binary-encounter-Bethe (BEB) theory on Hartree-Fock orbitals with an ωB97M-V threshold run on gaseous Ni(allyl)(hfac), name: (allyl)(hexafluoroacetylacetonato)nickel (remark: not checked against measurements; its ionization threshold is unsure) finished: electron-impact ionization rate coefficient (Maxwellian electrons, kT = 2 eV) = 3.8e-16 m³/s, electron-impact ionization rate coefficient (Maxwellian electrons, kT = 3 eV) = 2.8e-15 m³/s, electron-impact ionization rate coefficient (Maxwellian electrons, kT = 5 eV) = 1.9e-14 m³/s, electron-impact ionization rate coefficient (Maxwellian electrons, kT = 10 eV) = 1.2e-13 m³/s
RPBE//rev-vdW-DF2 run on SiH3N(CH3)2* → SiH2N(CH3)2* + H* on CoSi2(111), Si-terminated, 3.6 N(CH3)2 nm⁻² precoverage, A = 1.12 nm² (remark: it binds differently on the clean surface; the clean surface's value is doubtful) finished: energy of the transition state less that on the clean surface, both relative to the gas = 0.99 eV
harmonic transition-state theory on rev-vdW-DF2 run on WO2Cl2* → WO2Cl* + Cl* on H-precovered, Si-terminated tetragonal WSi2(112) (7.2 H/nm²), A = 1.24 nm² (remark: this method missed its lab check on clean surfaces' barriers; the saddle has no imaginary mode on a rigid slab; the layer rearranges into a higher form than its reference, and a lower one may exist; may be too fast, as any rise to the separated fragments isn't counted) finished: log10 of the reaction probability per collision from the gas (300 °C, if the layer doesn't block it) = 0.0
r2SCAN+rVV10 run on a single Sb adatom at a close-packed step of fcc Co(100) (remark: this method missed its lab check on barriers) finished: hopping barrier on the upper terrace = 0.654 eV, hopping barrier along the step's foot = 0.281 eV, barrier for descending the step by a hop, from its upper edge = 0.840 eV, Ehrlich-Schwoebel barrier by a hop (descent saddle less terrace saddle) = 0.221 eV, barrier for descending the step by exchange, from its upper edge = 0.794 eV, Ehrlich-Schwoebel barrier by exchange (descent saddle less terrace saddle) = 0.175 eV
r2SCAN+rVV10 on r2SCAN geometries run on an extra Y atom in amorphous AlN, charge +1, Fermi level at mid-gap, mean over cells' lowest sites (remark: not checked against measurements; a learned potential made the glass) finished: solution energy (against bulk Y) = -0.66 eV, solution energy (against a free Y atom) = -5.00 eV
DFT-r2SCAN run on In-Zn-O in the amorphous phase (In:Zn at. ratio 1:5), Zn atom (bonded to 4 O and 1 H; to 4 O without the defect; 1.68 Å from the defect) at an O vacancy holding two H (charge 0; as two H on metals; the missing O was bonded to 4 Zn; nearest metals Zn at 1.9 Å, Zn at 1.9 Å, Zn at 2.3 Å, Zn at 2.4 Å and Zn at 3.1 Å) (remark: such values missed their lab check; a learned potential made the glass) finished: quadrupole coupling C_Q of ⁶⁷Zn = 29.2 MHz, field-gradient asymmetry η = 0.78
RPBE run on vacancy-mediated diffusion of substitutional Cl paired with a vacancy on the Al sublattice along the Σ3 (112)[1-10] symmetric tilt boundary of CsCl-type NiAl (remark: not checked against measurements; the defect's lowest form includes an antisite, and might come apart) finished: segregation energy from the same defect in bulk NiAl (negative if bound) = -1.04 eV
PBE0-D3(BJ)//ωB97X-D3(BJ) run on gas-phase abstraction Sc(Me-amd)Cp2 + OH → Sc(CH3NC(CH2)NCH3)Cp2 + H2O, Me-amd: N,N'-dimethylacetamidinate (remark: the same calculation in ωB97M-V missed its lab check on activation energies) finished: activation enthalpy at 298 K (from separated reactants, doublet path) = -16.7 kJ/mol
HSE06 on r2SCAN geometries run on In-Ga-O in the amorphous phase (In:Ga at. ratio 1:5), O atom (of a hydroxyl; neighbours Ga at 1.84 Å (which has 4 O), In at 2.15 Å (6 O); H at 0.987 Å; 0.99 Å from the defect) at interstitial H (charge +1; as a hydroxyl; nearest metals Ga at 2.2 Å, Ga at 2.5 Å, In at 2.6 Å, Ga at 2.8 Å and Ga at 3.0 Å) (remark: such values missed their lab check; a learned potential made the glass) finished: quadrupole coupling C_Q of ¹⁷O = 6.24 MHz, field-gradient asymmetry η = 0.65
DFT-PBEsol run on HfO2 (polar orthorhombic Pca2₁) doped with La on 12.5% of the cation sublattice and charge-balanced by vacancies on 3.12% of O sites, coherently strained (001) film, +2% biaxial, disorder represented by one Hf28La4O62 quasirandom cell, single ferroelectric domain, 1-axis long, 3-axis parallel to the fluorite-referenced polarization (remark: not checked against measurements; the polar phase is strongly distorted) finished: piezoelectric constant e33 = -1.17 C/m², piezoelectric constant e31 = -1.72 C/m², piezoelectric constant e32 = -1.70 C/m², piezoelectric constant e15 = -0.11 C/m², piezoelectric constant e24 = 0.38 C/m²
PW6B95-D3(BJ)//ωB97X-D3(BJ) run on reactant-side complex on the gas-phase abstraction pathway from Ga(C2H5)3 + Cl to Ga(CH3CH)(C2H5)2 + HCl, 2S+1 = 2 (remark: not checked against measurements) finished: enthalpy at 298 K relative to the separated reactants = -214.6 kJ/mol
r2SCAN+rVV10 run on one CO molecule on free-standing monolayer 1H-MoS2 with a vacancy of one Mo and all its six S neighbours, chemisorbed (remark: one such state, which may not be the lowest) finished: largest displacement of an atom of the sheet = 0.20 Å, net spin moment = 0.00 μB, size of the largest atomic moment that opposes the main one (in its PAW sphere) = 0.52 μB, size of the largest atomic moment (in its PAW sphere) = 0.56 μB
PBEsol on HSE06 geometries run on gallium nitride GaN, strontium on the gallium site, charge +1, spin 1, about Cs symmetry, nucleus: N with 4 Ga at 1.92 to 1.96 Å, 2.84 Å from the atom with the most spin, mean of 2 alike finished: isotropic ¹⁴N hyperfine coupling a = 0.92 MHz, axial ¹⁴N hyperfine coupling b (A∥ = a + 2b) = 1.33 MHz, quadrupole coupling eQVzz/h of ¹⁴N = 0.34 MHz, net spin on the atom (in its Voronoi cell) = 0.054 electrons
DFT-HSE06 run on H interstitial near the HfSiO4–Si(001) interface, 7.9 Å from interface 2 into the Si, lower (001) Si face in contact with HfSiO4, 2×Si bonds for Q = +1, 1×Si bonds for Q = -1 (remark: one site in one model; this method missed its lab check) finished: isotropic Si-29 hyperfine coupling of the atom with the most spin (charge state 0) = -135.7 MHz
r2SCAN on r2SCAN+rVV10 geometries run on non-crystalline SiOCN with 11 atom % H (represented by Si40O40N18C10H14), reaction Si-N + CH3OH → Si-OCH3 + H-N of one molecule with one Si-N bond, 3-bond average, typical sites (remark: the same calculation in r2SCAN+rVV10 missed its lab check on reaction energies; the glass is a bond-switching model; at some sites the attacked bond doesn't fully break) finished: reaction energy (from the free gas and the empty glass, negative if favourable) = 1.57 eV
r2SCAN+rVV10 run on Hf2Si2O5N2 in the amorphous state, reaction Hf-O + NH3 → Hf-NH2 + H-O of one molecule with one Hf-O bond, 3-bond average, typical sites (remark: this method missed its lab check on reaction energies; a learned potential made the glass; the search is unsure in glasses with a metal; at some sites the attacked bond doesn't fully break) finished: reaction energy (from the free gas and the empty glass, negative if favourable) = 1.10 eV
DFT-HSE06 run on O vacancy near the interface of amorphous Al2O3 on the (001) surface of bixbyite In2O3, 0.0 Å from interface 2 in a-Al2O3, coordinated by 2 Al and 2 In (remark: one site in one model; one charge is only metastable; a nearby site is lower; a lower state of another sort isn't counted; includes a wider rearrangement of the stack; not converged with the cell's size; a lower structure may be missing; this method missed its lab check) finished: transition level above valence band of bixbyite In2O3 (+2/+1) = 3.08 eV, transition level below conduction band of bixbyite In2O3 (+2/+1) = -0.48 eV, transition level above valence band of amorphous Al2O3 (+2/+1) = 2.61 eV, transition level below conduction band of amorphous Al2O3 (+2/+1) = 2.82 eV
DFT-r2SCAN run on diffusion of the interstitial C along the Σ11 (113)[1-10] symmetric tilt grain boundary in fluorite NiSi2 (remark: not checked against measurements; some host atoms leave their sites in the lowest form) finished: segregation energy from the same defect in bulk NiSi2 (negative if bound) = -2.18 eV
rev-vdW-DF2 run on SiH3Cl/NiSi(111) adsorption system (Ni/Si-terminated, 2.6 PF3/nm² preadsorbed), A = 1.16 nm² (remark: an adsorbed state may be short-lived) finished: net Bader charge on the adsorbate = 0.03 e, work function change on adsorption = -0.19 eV, highest harmonic wavenumber of the adsorbate = 2212 cm-1
r2SCAN+rVV10//rev-vdW-DF2 run on crystalline Y(C17H29)(C8H8), crystalline molecular solid, P21/c symmetry, primitive-cell Z = 4 (remark: the same calculation in rev-vdW-DF2 missed its lab check on differences between like compounds) finished: static sublimation energy (no vibrations) = 141.9 kJ/mol, sublimation enthalpy at 298 K (estimated as the static energy minus 2RT) = 137.0 kJ/mol
rev-vdW-DF2 run on clean Ir(111), ordered monolayer of the alkyne C8H6 (R-C≡CH → RCC* + ½ H2, R = phenyl), molecules packed at 5.24 per nm², 2 to a cell (remark: not checked against measurements) finished: work function of the uncoated surface = 5.78 eV
DD-r2SCAN run on Si, substitutional tellurium dopant paired with a substitutional sulfur dopant, minimum-energy configuration at every charge state finished: transition level above valence band (+2/+1) = 0.71 eV, pressure coefficient of the transition level's height above the valence band (+2/+1) = -8 meV/GPa, pressure coefficient of the transition level's depth below the conduction band (+2/+1) = -9 meV/GPa
optB86b-vdW on r2SCAN geometries run on hafnium boride HfB2 (space group P6/mmm), niobium diffusion by exchange with a vacancy, substitutional on the Hf site, paired with V_Hf (remark: not checked against measurements; activation energies built on it missed their lab check) finished: migration barrier (within the (001) plane) = 6.96 eV, upper bound on the migration barrier (in all three dimensions) = 8.93 eV, top of the highest hop in which the guest moves (above the lowest guest-vacancy pair) = 6.96 eV
PBEsol at r2SCAN's lattice run on C-type Sc2O3, aluminum on the scandium site paired with aluminum on the scandium site, charge state +1, C1 symmetry finished: mean distance from Al to 3 O neighbours (for the defect's Al with the shorter distance to its nearest O) = 1.903 Å, mean distance from Al to 5 O neighbours (for the defect's Al with the longer distance to its nearest O) = 1.959 Å